First-principles data

When the reaction [C4H3S]* + Mo(CO)6 → [C4H3S]Mo(CO)5* + CO at a full inhibitor layer of thiophene (bound by thiophene → C4H3S* + ½ H2; 3.9 per nm²) on TiN (100), bare (supercell area of 1.78 nm²) is calculated with r2SCAN+rVV10 (remark: not checked against measurements), the TS energy relative to separated reactants is 0.61 eV. When the reaction O-H* + CoCp2 → O-Co(C5H5)* + CpH (CoCp2 = bis(cyclopentadienyl)cobalt) on amorphous HfO2 with 6.7 OH per nm² (1.19 nm² cell, gas at 10 Pa) is calculated with transition-state theory on rev-vdW-DF2//r2SCAN+rVV10 (remark: this method missed its lab check on sticking probabilities; a spin crossing wasn't calculated; one patch of a glass that a learned potential made), the activation energy for reaction out of the adsorbed state from the Arrhenius equation at 250 °C is 1.44 eV, the lg(k/s⁻¹) for the reaction starting from the adsorbed state, 250 °C is -1.6, the log10(k_rev/s⁻¹) at 250 °C is 6.6 and the log10 of the reaction probability at 250 °C is -11.1. When the reaction [C4H12NSi]* + CoCp(CO)2 → [C4H12NSi]Co(C5H5)(CO)* + CO (CoCp(CO)2 = dicarbonyl(cyclopentadienyl)cobalt) at a full inhibitor layer of bis(dimethylamino)dimethylsilane (bound by SiMe2(NMe2)2 + H* → SiC4H12N* + C2H7N; 2.1 per nm²) on a-SiO2 (4.1 OH/nm²) (supercell area 1.45 nm², p_gas = 10 Pa) is calculated with transition-state theory on optB88-vdW//r2SCAN+rVV10 (remark: not checked against measurements; one patch of a glass that a learned potential made; the slab has a lower form; with estimated vibrations), the activation energy for reaction out of the adsorbed state from the Arrhenius equation at 250 °C is 2.07 eV, the lg(k/s⁻¹) for the reaction starting from the adsorbed state, 250 °C is -7.1, the log10(k_rev/s⁻¹) at 250 °C is 11.7, the Arrhenius activation energy for desorption of the gaseous product at 250 °C is 0.22 eV, the log10 of the desorption rate constant of the gaseous product in s⁻¹ at 250 °C is 12.7 and the log10 of the reaction probability at 250 °C is -17.3. When the reaction HfCp(NMe2)3 → Hf(C5H5)(NMe2)2* + NMe2* (HfCp(NMe2)3 = (cyclopentadienyl)tris(dimethylamido)hafnium) on clean copper (100) surface (supercell area of 1.01 nm²) is calculated with RPBE//r2SCAN+rVV10 (remark: r2SCAN+rVV10 missed its lab check on barriers; crowded by its periodic images), the TS energy relative to separated reactants is 2.48 eV. When the reaction MoOCl4 → MoOCl3* + Cl* on tungsten (110) surface with an ordered (2×1) oxygen adlayer in three-fold hollows at half-monolayer coverage (supercell area 1.13 nm², p_gas = 10 Pa) is calculated with transition-state theory on r2SCAN+rVV10 (remark: this method missed its lab check on sticking probabilities; a structure isn't fully relaxed; with estimated vibrations), the log10(k_rev/s⁻¹) at 250 °C is 2.0 and the log10 of the reaction probability at 250 °C is 0.0. When the reaction [C4H9O3Si]H* + RuO4 → [C4H9O3Si]RuO3(OH)* at a full inhibitor layer of butyltrihydroxysilane (bound by Si(nBu)(OH)3 → SiC4H11O3* + ½ H2; 5.1 per nm²), less one molecule per cell, on clean ruthenium (0001) surface (supercell area 1.57 nm², p_gas = 10 Pa) is calculated with transition-state theory on r2SCAN+rVV10 (remark: not checked against measurements; from a constrained structure, not a true saddle; the reference layer relaxed to a lower form; the top may be a constrained point on the way into the layer; with estimated vibrations), the log10 of the reaction probability at 250 °C is 0.0.